Computed values

[r²SCAN+rVV10] SrCaMgP2 [Cmc2_1, #36]: electron density of states mass = 0.49 m_e, effective density of conduction states at 300 K = 8.6e+18 per cm³, distance to the next conduction band = 1.28 eV, hole mass = 0.58 m_e, hole density of states mass = 0.80 m_e, effective density of valence states at 300 K = 1.8e+19 per cm³
[r2SCAN] Ti4Ga2AlGe5 [I-4m2, #119]: volume = 16 Å³/atom
[r²SCAN+rVV10] C14H30N8O4Pt [P-1, #2]: mean Bader charge (Pt) = 0.76 e, mean Bader charge (C) = 0.66 e, mean Bader charge (O) = -1.24 e, mean Bader charge (N) = -1.25 e, mean Bader charge (H) = 0.17 e
[r2SCAN] Sc2FeRh9 [P4/mmm, #123]: plasma frequency = 4.86 eV, rms Fermi velocity = 4.00 ×10⁵ m/s, resistivity times mean free path = 9.35 ×10⁻¹⁶ Ω m², lowest plasma frequency = 4.15 eV, highest plasma frequency = 5.18 eV, resistivity times mean free path along best axis = 8.46 ×10⁻¹⁶ Ω m²
[r²SCAN+rVV10] Cs2NpPu2S6 [C2/m, #12]: effective density of valence states at 300 K = 8.1e+20 per cm³, distance to the next valence band of its spin = 0.00 eV, distance to the valence top of the other spin = 1.64 eV
[r2SCAN] Mg2GaTaN4 [Pmn2_1, #31]: energy above hull = 62 meV/atom, cohesive energy = 5.27 eV/atom, density = 5.84 g/cm³, formation energy with spin-orbit coupling = -1.093 eV/atom
[r2SCAN] La6AuSi2 [Immm, #71]: states at the Fermi level per eV per atom of its element (La 5d) = 1.01, states at the Fermi level per eV per atom of its element (La 4f) = 0.090, states at the Fermi level per eV per atom of its element (Au 5d) = 0.16, states at the Fermi level per eV per atom of its element (Si 3p) = 0.20
[r²SCAN+rVV10 shifted to the HSE06 gap] PtP2Br8 [C2/m]: refractive index at 589 nm (along b) = 2.02, refractive index at 589 nm (perpendicular to the ab plane) = 2.12, refractive index at 589 nm (along a) = 2.31